{"formula": "Cu adatom at a close-packed step on Cu(100) with In at alternate step-edge sites", "xc": "RPBE", "remark": "the adatom is metastable, as it's lower once it enters or rearranges the surface; the added element's arrangement is assumed", "E(step foot) − E(terrace) [eV]": -0.353}
{"formula": "one adsorbed Rh atom at a B-type step (triangular microfacet) of Rh(111) with an alternating Rh–Ge step edge", "xc": "r²SCAN+rVV10", "remark": "the adatom is metastable, as it's lower once it enters or rearranges the surface; the slab's magnetism may be an artefact; the added element's arrangement is assumed", "E(step foot) − E(terrace) [eV]": -0.881}
{"formula": "a single Mo adatom at a close-packed step, with Ni in every second site of its edge, of Mo(110)", "xc": "GGA-PBEsol", "remark": "the adatom is metastable, as it's lower once it enters or rearranges the surface; the added element's arrangement is assumed", "E(step foot) − E(terrace) [eV]": -0.652}
{"formula": "a single Cu adatom at a B step (with a triangular microfacet) of Al(111)", "xc": "RPBE", "E(step foot) − E(terrace) [eV]": -0.739}
{"formula": "single Ir adatom at an A-type step on Ir(111) with 50% Ni in the edge row, at every other site", "xc": "GGA-PBEsol", "remark": "the adatom is metastable, as it's lower once it enters or rearranges the surface; the added element's arrangement is assumed", "E(step foot) − E(terrace) [eV]": -1.339}
{"formula": "isolated Ag adatom at the B-type step (triangular microfacet) on Co(0001)", "xc": "RPBE", "E(step foot) − E(terrace) [eV]": -0.255}
{"formula": "single Ru adatom at a B step (with a triangular microfacet) of Ru(0001), with Sb in every third edge site", "xc": "r²SCAN+rVV10", "remark": "the adatom is metastable, as it's lower once it enters or rearranges the surface; the program warned about an electronic state; functionals disagree on its spin; the slab's magnetism may be an artefact; the added element's arrangement is assumed", "E(step foot) − E(terrace) [eV]": -0.630}
{"formula": "Os monomer at an A step, the kind with square microfacets, on Os(0001)", "xc": "RPBE", "E(step foot) − E(terrace) [eV]": -1.365}
{"formula": "isolated Cu adatom at the B-type step (triangular microfacet) on Pt(111)", "xc": "GGA-PBEsol", "E(step foot) − E(terrace) [eV]": -0.660}
{"formula": "Mo adatom at a close-packed W(110) step", "xc": "RPBE", "E(step foot) − E(terrace) [eV]": -0.342}
{"formula": "Cu adatom at a close-packed Ag(100) step", "xc": "r²SCAN+rVV10", "E(step foot) − E(terrace) [eV]": -0.312}
{"formula": "Ni monomer at an A step, the kind with square microfacets, on Ni(111)", "xc": "r²SCAN+rVV10", "E(step foot) − E(terrace) [eV]": -1.018}